Calculated properties

With r²SCAN+U+rVV10, we obtain for ZrTiI6 (space group C2/m) a magnitude of the Ti spin magnetic moment with spin-orbit coupling of 1.48 Bohr magnetons.